DFT results

Within GGA-PBE, a free-standing 2D crystal of Ga₆Te₂SSe₃ is found to have a mean NN distance of 2.486 angstrom, a distance between the outermost atomic planes of 5.024 angstrom, a lattice parameter a of 6.739 angstrom, an average nearest-neighbor distance around Te (CN = 3) of 2.674 angstrom and an average nearest-neighbor distance around S (CN = 3) of 2.372 angstrom.

the CsCl-type CuY (110) surface (12.3 Å thin film) was studied in GGA-PBE, where its mean NN distance equals 2.911 angstrom, its film thickness (nucleus to nucleus) equals 9.896 angstrom and its shortest nearest-neighbor distance equals 2.849 angstrom.

Within GGA-PBEsol, the tetragonal SnCdNa₂S₄ (001) surface [I4̄2m] (13.1 Å thin film) is found to have a mean NN distance of 2.555 angstrom, a film thickness (nucleus to nucleus) of 12.74 angstrom and a shortest nearest-neighbor distance of 2.390 angstrom.

Within GGA-PBEsol, the (10-10) surface of wurtzite ZnSe [P63mc] (3.4 Å film) is found to have a mean NN distance of 2.369 angstrom, a film thickness (nucleus to nucleus) of 1.675 angstrom and a shortest nearest-neighbor distance of 2.369 angstrom.

Within GGA-PBE, the monoclinic BiScLi₂S₄ (010) surface [C2/m] (5.7 Å thin film) is found to have a mean NN distance of 2.472 angstrom, a film thickness (nucleus to nucleus) of 4.080 angstrom and a shortest nearest-neighbor distance of 2.350 angstrom.

A free-standing 2D crystal of monoclinic SnZrS₂Se₂ [Pm] (3-layer slab) was studied in PBE+D3(BJ), where its mean NN distance equals 2.580 angstrom, its distance between the outermost atomic planes equals 15.05 angstrom and its average layer spacing d_avg equals 5.965 angstrom.

Within GGA-PBEsol, the orthorhombic SnRh₂ (100) surface [Pnma] (5.5 Å thin film) is found to have a mean NN distance of 2.603 angstrom, a film thickness (nucleus to nucleus) of 4.411 angstrom and a shortest nearest-neighbor distance of 2.541 angstrom.

the Pd (111) surface (4.6 Å thin film) was studied in GGA-PBE, where its mean NN distance equals 2.786 angstrom, its film thickness (nucleus to nucleus) equals 2.294 angstrom and its shortest nearest-neighbor distance equals 2.786 angstrom.

Within GGA-PBEsol, the trigonal Ni₂Co₃Ir (101̄0) surface [P3̄m1] (8.8 Å thin film) is found to have a mean NN distance of 2.414 angstrom, a film thickness (nucleus to nucleus) of 7.696 angstrom and a shortest nearest-neighbor distance of 2.363 angstrom.

Within GGA-PBE, the tetragonal HfCaO₂Te (100) surface [I4mm] (3.8 Å thin film) is found to have a mean NN distance of 2.216 angstrom, a film thickness (nucleus to nucleus) of 3.091 angstrom and a shortest nearest-neighbor distance of 1.875 angstrom.

Within PBE+D3(BJ), a free-standing 2D crystal of rhombohedral ordered In₀.₅Ga₀.₅S [R3m] (3-layer slab) is found to have a mean NN distance of 2.446 angstrom, a distance between the outermost atomic planes of 20.70 angstrom and an average layer spacing d_avg of 7.881 angstrom.

Within GGA-PBEsol, the (11-20) surface of MoRu [P-6m2] (6.9 Å film) is found to have a mean NN distance of 2.580 angstrom, a film thickness (nucleus to nucleus) of 5.279 angstrom and a shortest nearest-neighbor distance of 2.552 angstrom.

the tetragonal HfO₂ (100) surface (10.8 Å thin film) was studied in GGA-PBE, where its mean NN distance equals 2.031 angstrom, its film thickness (nucleus to nucleus) equals 9.398 angstrom and its shortest nearest-neighbor distance equals 2.004 angstrom.

A sheet of W4Se7S [R3m] (1 layer) was studied in r2SCAN+D3(BJ), where its mean NN distance equals 2.488 angstrom, its distance between the outermost atomic planes equals 3.377 angstrom and its lattice parameter a equals 6.570 angstrom.

Within GGA-PBEsol, the trigonal ordered Ga₀.₅Al₀.₅P (112̄0) surface [P3m1] (3.8 Å thin film) is found to have a mean NN distance of 2.289 angstrom, a film thickness (nucleus to nucleus) of 2.325 angstrom and a shortest nearest-neighbor distance of 2.279 angstrom.

the monoclinic ordered Sn₀.₇₅Ge₀.₂₅ (001) surface [C2/c] (7.9 Å thin film) was studied in GGA-PBEsol, where its mean NN distance equals 2.888 angstrom, its film thickness (nucleus to nucleus) equals 6.642 angstrom and its shortest nearest-neighbor distance equals 2.603 angstrom.